Computed values

restructured surface of fluorine-containing amorphous HfO2 following exchange of 2.5 oxygen atoms per nm² for 2 F apiece, reaction O(surface) + F2(g) → 2 F(surface) + 1/2 O2(g), in-plane supercell area: 1.20 nm2 by rev-vdW-DF2//r²SCAN+rVV10 (remark: not checked against measurements; a rebuilt layer, which a real surface needn't reach; one patch of a glass that a learned potential made; the slab may be too thin) -> average reaction energy from zero to this coverage -4.47 eV
low-density amorphous InGaZnO4 (5.24 g/cm³), O atom (bonded to 2 Ga and 1 Zn; 3.79 Å from the defect) at an O vacancy holding two H (charge 0; as two H on metals; the missing O was bonded to 2 Ga and 1 Zn; nearest metals Ga at 1.7 Å, Ga at 1.9 Å, Zn at 3.4 Å, In at 3.9 Å and Ga at 4.1 Å) by LAK on r²SCAN geometries (remark: such values missed their lab check; a learned potential made the glass) -> electric quadrupole coupling constant C_Q of the O-17 nucleus 4.87 MHz
(-111) crystal plane of beta-phase ZrF4, as a surface, reaction Zr* + F* + Zn(C2H5)2(g) → Zr(C2H5)* + ZnF(C2H5)(g) at a top Zr atom (originally bonded to 6 F), in-plane supercell area: 1.80 nm2 by RPBE//r²SCAN+rVV10 (remark: not checked against measurements) -> ligand-uptake reaction energy 1.35 eV
gas-phase reaction PCl2(OEt) → PCl2 + OEt by a collision-limit estimate on r²SCAN-D4//PBE0-D3(BJ) (remark: not checked against measurements) -> log10 of the upper-bound first-order rate constant (s⁻¹) in the high-pressure limit at 200 °C -17.3, log10 of the upper-bound first-order rate constant (s⁻¹) in the high-pressure limit at 300 °C -10.8, log10 of the upper-bound first-order rate constant (s⁻¹) in the high-pressure limit at 400 °C -6.2
amorphous In-Zn-O with In:Zn = 1:1, O atom (bonded to 3 In and 1 Zn at 2.04 to 2.23 Å), quenched sample no. 3, free of defects by r²SCAN (remark: such values missed their lab check; a learned potential made the glass) -> electric quadrupole coupling constant C_Q of the O-17 nucleus 2.28 MHz, electric field gradient asymmetry parameter 0.69
the aqueous cleavage of the Si-C bond of Si(NH2)3-CH2SiH3 (a cluster model of SiCN) by F⁻, 3 further explicit waters, etchant at 1 mol/L, associative path by ωB97M-V/C-PCM//B3LYP-D4 (remark: this method missed its lab check) -> activation free energy at 25 °C (largest rise from the reactants or any earlier minimum) 147.6 kJ/mol, log10 of the reaction rate per bond in 1/s from the Eyring equation at 25 °C with 1 M etchant -13.1
free pair of neutral nitrogen and sodium atoms, putative electronic ground state by scalar-relativistic r²SCAN -> HOMO eigenvalue at an interatomic distance of 1.3 Å -4.27 eV, HOMO eigenvalue at an interatomic distance of 1.4 Å -3.50 eV, HOMO eigenvalue at an interatomic distance of 1.5 Å -3.29 eV, HOMO eigenvalue at an interatomic distance of 1.6 Å -3.14 eV, HOMO eigenvalue at an interatomic distance of 1.8 Å -2.88 eV, HOMO eigenvalue at an interatomic distance of 2 Å -3.25 eV
ZrO2:Er (Pca2₁, 18.8% cation-site substitution, 4.69% of O sites vacant for charge balance), cell and ions relaxed to zero stress, single Zr26Er6O61 SQS cell, single-domain state, 1 along the long axis, 3 along P measured from the fluorite phase by r²SCAN+rVV10 (remark: not checked against measurements; the polar phase is strongly distorted; a more distorted form of the stress-free polar phase is lower) -> d33 -0.7 pm/V, d31 6.9 pm/V, d32 -2.3 pm/V, d15 6.0 pm/V, d24 14.5 pm/V, d33,f with in-plane substrate clamping, along c 0.19 pm/V
rutile SnO2 STGB with boundary plane (301) and tilt axis [010] by HSE (remark: not checked against measurements) -> work of separation into two free surfaces 2.78 J m⁻²
Br-covered Ge(111), reaction H2(g) + Br* → H* + HBr(g) (exchange with a surface group; the two bonds swap partners) at a surface Ge atom, 1.25 nm² cell by r²SCAN+rVV10 (remark: not checked against measurements; a higher saddle may lie on the way) -> forward reaction barrier from the adsorbed state 1.47 eV, ΔETS with reactants at infinite separation as reference 2.08 eV, reverse barrier from the adsorbed products 1.63 eV, overall energy barrier including desorption (largest rise from any state to a later one) 2.08 eV
an intermediate of the gas-phase ligand exchange TiBr4 + BCl3 → TiBr3Cl + BBrCl2, singlet, with both the old and the new bonds by ωB97X-D3(BJ) -> B–Br separation for the bond created by the reaction 2.12 Å, B-Br MBO (bond formed on reaction) 0.79
amorphous In-Ga-Zn oxide (In:Ga:Zn = 1:1:4), O atom (bonded to 1 In and 3 Zn; 3.05 Å from the defect) at an O vacancy holding one H (charge -1; as H on metal; the missing O was bonded to 4 Zn; nearest metals Zn at 1.9 Å, Zn at 2.1 Å, Zn at 2.1 Å, Zn at 2.8 Å and Zn at 3.0 Å) by HSE06 on r²SCAN geometries (remark: such values missed their lab check; a learned potential made the glass; it may ionize in a larger cell; metals trap two of the electrons, and in HSE06 such forms are almost never as stable as charge +1; the sign means little, as η is near 1) -> electric quadrupole coupling constant C_Q of the O-17 nucleus -3.79 MHz
alpha-quartz SiO2 (space group P3221), C on O's site next to interstitial Cu, charge 0, spin 1/2, about C1 symmetry, nucleus: Si with 3 O at 1.63 to 1.65 Å and 1 C at 1.76 Å, 1.76 Å from the atom with the most spin, mean of 2 alike by HSE (remark: the isotropic part lacks core polarization) -> ²⁹Si Fermi contact term 36.9 MHz, axial component b of the ²⁹Si hyperfine tensor (A∥ = a + 2b) -2.83 MHz
Mo (space group Im-3m), Au on Mo's site at the coherent twin boundary on (112) by r²SCAN -> net atomic charge of Au from Bader analysis, site nearest the fault plane -1.16 e, nearest-neighbour distance of Au at the site closest to the fault plane 2.788 Å, net atomic charge of Au from Bader analysis, far from the fault -1.15 e, Au nearest-neighbour distance far from the fault plane 2.799 Å, relaxation volume Ω_rel in the bulk-like region distant from the fault 1.6 Å3
SiF2BrI⁻(g) → SiFBrI(g) + F⁻(g) by ωB97M-V//ωB97X-D3(BJ) (remark: not checked against measurements) -> dissociation energy at 0 K 4.36 eV
zinc-blende InP (space group F-43m), Fe on In's site, neutral, 5 unpaired electrons, 1e20 defects/cm³ by PBEsol (partly with r²SCAN force constants) + T-matrix and Boltzmann transport (remark: the same calculation in r2SCAN missed its lab check; leaves out scattering by the defect's spin or reorientation) -> mean phonon relaxation rate due to defect scattering at 0.5 THz 0.039 ns⁻¹, mean phonon relaxation rate due to defect scattering at 1 THz 1.1 ns⁻¹, mean phonon relaxation rate due to defect scattering at 1.5 THz 9.7 ns⁻¹, mean phonon relaxation rate due to defect scattering at 2 THz 45 ns⁻¹, mean phonon relaxation rate due to defect scattering at 3 THz 49 ns⁻¹
gallium nitride (GaN), interstitial Ti (Ti(i)), net spin moment: 0 μB for charge +4, 1 μB for charge +3 by DD-r²SCAN (remark: an unsure charge correction; from an extrapolated curve; such barriers missed their lab check, and real ones can be far lower) -> classical electron capture barrier at charge +4 from the configuration coordinate diagram 1.41 eV
HZO (HfZrO4) (space group Pc), C dopant on an O site paired with a N dopant on an O site (C(O)–N(O)), polar orthorhombic phase, Hf and Zr in alternate (001) planes, charge -1, on the O site with 2 Hf at 2.12 to 2.24 Å and 2 Zr at 2.15 to 2.26 Å and the O site with 2 Zr at 2.04 to 2.16 Å and 1 Hf at 2.13 Å, atom: N with 1 C at 1.52 Å, 2 Hf at 2.07 to 2.88 Å and 2 Zr at 2.18 Å, part of the defect by r²SCAN -> ground-state Bader charge of N -1.46 e
TiN(100) clean surface, reaction ZrCl4 → ZrCl3* + Cl* (dissociative adsorption), 1.16 nm² simulation cell by r²SCAN+rVV10 -> zero-point correction to Ea from the adsorbed state -0.02 eV, ZPE(TS) − ZPE(separated reactants) 0.04 eV, change in the pre-reaction adsorption energy on including ZPE 0.05 eV, change in zero-point energy from the separated reactants to the product 0.04 eV
elementary step cyclo[CCHCH(O)CHCHCH]* + O* -> cyclo[CCCH(O)CHCHCH]* + OH* on the Ir(211) surface by harmonic transition-state theory on rev-vdW-DF2 (remark: this method missed its lab check on barriers) -> log10(kf/s⁻¹) at 200 °C, per site at unit coverages -1.7, log10(kf/s⁻¹) at 300 °C, per site at unit coverages 0.9, log10(kf/s⁻¹) at 400 °C, per site at unit coverages 2.7, log₁₀(k_−1/s⁻¹), reverse step, per site with θ = 1 for each reacting adsorbate, T = 300 °C -0.6
transition state of oxygen in-diffusion at the (0001) surface of ruthenium, the most weakly bound atom of an adsorbed layer of 5.2 O atoms/nm² (3 per cell), with the others left on the surface, between its most stable site up to 2.15 Å deep and that 2.15 to 4.3 Å deep by rev-vdW-DF2 -> O vib. freq. (fixed host, lower of 2 modes ⊥ to path) 702 cm-1, ν⊥(O) (higher of two modes perpendicular to the path, fixed host) 734 cm-1
Me2AlCl on bare Re(0001), non-dissociative adsorption, θ = 0.95 nm⁻² by rev-vdW-DF2 (remark: at best metastable, as a reacted form is lower in r2SCAN+rVV10) -> min. d(Al–Re), adsorbate Al to surface Re 2.63 Å
hydrogenated amorphous silicon carbonitride (a-SiCN:H, 39 at.% H, Si36N22C28H54 cell), reaction Si-H + NH3 → Si-NH2 + H2 of one molecule with one Si-H bond, at one 1.49 Å bond picked for a low product, with the attacked Si bonded to 1 H, 2 N and 1 C, and the leaving H to 1 Si by r²SCAN+rVV10 (remark: the glass is a bond-switching model; other bonds change too) -> transition-state ΔZPE with respect to the free molecule and the bare glass 0.02 eV
the reaction SiH* → H* + Si* on Si-terminated ZrSi2(021) (axes c < a < b) by harmonic transition-state theory on optB88-vdW//rev-vdW-DF2 (remark: the same calculation in rev-vdW-DF2 missed its lab check on barriers) -> base-10 logarithm of the forward reaction rate constant in s⁻¹ at 200 °C 8.2, base-10 logarithm of the forward reaction rate constant in s⁻¹ at 300 °C 9.1, base-10 logarithm of the forward reaction rate constant in s⁻¹ at 400 °C 9.7, log₁₀(k_−1/s⁻¹), reverse step, per site with θ = 1 for each reacting adsorbate, T = 300 °C 7.0
aluminum arsenide (AlAs), interstitial Cu (Cu(i)), defect charge +1, conc. 1E20 cm-3, temp. 300 K, relaxation-time approx., w/o free-carrier scattering by PBEsol (partly with r²SCAN force constants) + T-matrix and Boltzmann transport (remark: the same calculation in r2SCAN missed its lab check on dopants that give free carriers; the defect's scattering is probably a little low) -> upper cutoff frequency for 50% of the cumulative phonon thermal conductivity 1.4 THz, phonon mean free path at 50% cumulative thermal conductivity 200 nm
H interstitial in amorphous In-Ga-Zn-O (In:Ga:Zn = 2:1:1), sample #8, 171 atoms by HSE06 (relaxed in HSE06) (remark: a learned potential made the glass; not checked against measurements; the RPA puts such levels lower in energy) -> (+1/-1) CTL below the CBM (minimum-energy site for each charge, hydridic H only at -1) -1.08 eV, CTL (+1/-1) depth from the CBM, most stable site at each charge -0.62 eV
CuAu-ordered GaAlAs2 (space group P-4m2), W on Al's site, an ordered alloy by HSE -> zero-phonon line for hole capture in charge state 0 1.09 eV, relaxation energy for hole capture in charge state 0 0.08 eV, peak emission energy Eem for hole capture at charge 0 (if radiative) 1.02 eV, photoluminescence linewidth at room temperature for recombination of a valence-band hole with the defect in charge state 0 0.15 eV
a-In–Ga–Zn–O with cation ratio In:Ga:Zn = 3:1:2, O atom (bonded to 2 In, 1 Ga and 1 Zn at 1.90 to 2.31 Å), quenched sample no. 5, free of defects by LAK on r²SCAN geometries (remark: such values missed their lab check; a learned potential made the glass) -> electric quadrupole coupling constant C_Q of the O-17 nucleus -3.10 MHz
YPd (space group Cmcm) by PBEsol + Boltzmann transport (remark: the same calculation in r2SCAN missed its lab check) -> electrical resistivity due to phonon scattering at 673 K, current along a 33.6 μΩ·cm, ρph along the b axis at 673 K 57.4 μΩ·cm, electron-phonon resistivity at 673 K along [001] 24.2 μΩ·cm, orientationally averaged phonon-limited resistivity at 673 K 33.9 μΩ·cm
a-In–Ga–Zn–O with cation ratio In:Ga:Zn = 4:2:3, Ga atom (bonded to 4 O; 3.78 Å from the defect) at interstitial H (charge +1; as a hydroxyl; nearest metals Zn at 2.5 Å, In at 2.6 Å, Ga at 2.6 Å, In at 3.3 Å and Ga at 3.4 Å) by LAK on r²SCAN geometries (remark: such values missed their lab check; a learned potential made the glass; includes a lasting rearrangement of the glass) -> ⁷¹Ga NMR quadrupolar coupling parameter C_Q 13.4 MHz
polar orthorhombic Hf0.75Zr0.25O2 (S.G. 29, Pca21), 6.25% O site vacancies, uncompensated, stress-free, Hf24Zr8O60 SQS supercell, one configuration by r²SCAN (remark: not checked against measurements) -> arithmetic mean of the Voigt and Reuss bulk moduli 205 GPa, G_VRH 108 GPa
the aqueous cleavage of the Si-Si bond of SiH2(OH)-Si(SiH3)2GeH3 (a cluster model of SiGe) by HF2⁻, 3 further explicit waters, etchant at 1 mol/L, an alternative to the lowest path found, associative path by ωB97M-V/SMD//B3LYP-D4 (remark: this method missed its lab check; rough, as a constrained structure stands in for a saddle) -> activation free energy at 25 °C (largest rise from the reactants or any earlier minimum) 80.4 kJ/mol